{"compound": "rutile TiO2 with 2 In for Ti and 2 interstitial H in 8 formula units", "system": "lowest arrangement found, stress-free, space group Ima2, the ideal rutile cell's axes a ≤ b, single domain at 0 K and fixed strain", "method": "PBEsol", "remark": "the same calculation in r2SCAN+rVV10 missed its lab check; undoped rutile TiO2 comes out much too soft", "lowest principal value of the static dielectric constant κ": 24.4, "intermediate principal component of the diagonalized static dielectric tensor": 46.1, "largest principal component of the total (electronic + ionic) static dielectric tensor": 60.2}
{"compound": "rutile TiO2 with 1 La for Ti and 1 interstitial Li in 8 formula units", "system": "lowest arrangement found, stress-free, space group P1, the ideal rutile cell's axes a ≤ b, single domain at 0 K and fixed strain", "method": "r2SCAN+rVV10 with PBEsol's Born charges and ε∞", "remark": "this method missed its lab check; the rutile cell is partly reconstructed; the cell is polar, so this may be a frozen ferroelectric's response; undoped rutile TiO2 comes out much too soft", "lowest principal value of the static dielectric constant κ": 14.9, "intermediate principal component of the diagonalized static dielectric tensor": 40.7, "largest principal component of the total (electronic + ionic) static dielectric tensor": 54.9}
{"compound": "scandium-doped TiO₂ in the rutile phase (3 Sc replacing Ti, 1 Sc interstitial, 16-f.u. cell)", "system": "lowest-energy configuration found, relaxed to zero stress, space group P1, ideal rutile axes with a ≤ b, single domain at 0 K and constant strain", "method": "r2SCAN+rVV10 with PBEsol's Born charges and ε∞", "remark": "this method missed its lab check; the rutile cell can't hold a distortion that may lower it; undoped rutile TiO2 comes out much too soft", "lowest principal value of the static dielectric constant κ": 31.7, "intermediate principal component of the diagonalized static dielectric tensor": 52.6, "largest principal component of the total (electronic + ionic) static dielectric tensor": 68.3}
{"compound": "(La, F) co-doped anatase TiO₂ (1 La_Ti + 1 F_O in 8 f.u.)", "system": "stress-free monoclinic cell (Cm), most stable ordering examined, axes of the anatase prototype with a ≤ b, constant-strain values for one domain at 0 K", "method": "r2SCAN+rVV10 with PBEsol's Born charges and ε∞", "remark": "this method missed its lab check; a very soft mode makes the permittivity uncertain along one axis; functionals give different space groups; the cell is polar, so this may be a frozen ferroelectric's response", "lowest principal value of the static dielectric constant κ": 26.1, "intermediate principal component of the diagonalized static dielectric tensor": 35.5, "largest principal component of the total (electronic + ionic) static dielectric tensor": 177}
{"compound": "TiO₂ in the rutile structure with Hf occupying 1 of the Ti sites in 8 formula units", "system": "(110) film clamped to the lattice of RuO2, space group P1, the ideal rutile cell's axes a ≤ b, single domain at 0 K and fixed strain", "method": "LDA", "remark": "the same calculation in r2SCAN+rVV10 missed its lab check; a very soft mode makes the permittivity uncertain normal to the film; functionals disagree on how polar it is; for one orientation of the dopants; the cell is polar, so this may be a frozen ferroelectric's response; undoped rutile TiO2 comes out much too soft", "lowest principal value of the static dielectric constant κ": 225, "intermediate principal component of the diagonalized static dielectric tensor": 423, "largest principal component of the total (electronic + ionic) static dielectric tensor": 1070}
{"compound": "rutile-type TiO₂ with 1 Ca and 2 Ta substituted on the Ti sublattice per 16-formula-unit cell", "system": "lowest-energy configuration found, relaxed to zero stress, space group P1, ideal rutile axes with a ≤ b, single domain at 0 K and constant strain", "method": "LDA", "remark": "the same calculation in r2SCAN+rVV10 missed its lab check; the rutile cell can't hold a distortion that may lower it; functionals disagree on how polar it is; the cell is polar, so this may be a frozen ferroelectric's response; undoped rutile TiO2 comes out much too soft", "lowest principal value of the static dielectric constant κ": 129, "intermediate principal component of the diagonalized static dielectric tensor": 246, "largest principal component of the total (electronic + ionic) static dielectric tensor": 449}
{"compound": "rutile-phase TiO₂ containing 1 Mg in place of Ti and 1 vacant O site per 8 formula units", "system": "single-domain Cm phase, lowest-energy configuration sampled, clamped at its stress-free lattice, 0 K, parent rutile axes ordered a ≤ b", "method": "LDA", "remark": "the same calculation in r2SCAN+rVV10 missed its lab check; the cell is polar, so this may be a frozen ferroelectric's response; undoped rutile TiO2 comes out much too soft", "lowest principal value of the static dielectric constant κ": 60.9, "intermediate principal component of the diagonalized static dielectric tensor": 62.5, "largest principal component of the total (electronic + ionic) static dielectric tensor": 88.4}
{"compound": "TiO₂ with a rutile-type crystal structure", "system": "(101) film strained 50% of the way to the lattice of IrO2, space group P21/c, the ideal rutile cell's axes, single domain at 0 K and fixed strain", "method": "r2SCAN+rVV10 with PBEsol's Born charges and ε∞", "remark": "this method missed its lab check; functionals disagree over twofold along one direction; undoped rutile TiO2 comes out much too soft", "lowest principal value of the static dielectric constant κ": 206, "intermediate principal component of the diagonalized static dielectric tensor": 260, "largest principal component of the total (electronic + ionic) static dielectric tensor": 373}